crystal  symmetry  theory  result
tetragonal CsMoF3  No. 123  r²SCAN+U  net spin moment 0.00 Bohr magnetons per atom
monoclinic CaFe2Se4  No. 15  DFT (r2SCAN)  net spin moment 0.00 Bohr magnetons per atom
tetragonal Li2MgSiO4  No. 121  DFT (r2SCAN)  calculated direct band gap 5.97 eV
tetragonal Li2CoFeO4  No. 119  DFT (r2SCAN)  formation enthalpy -1.73 eV per atom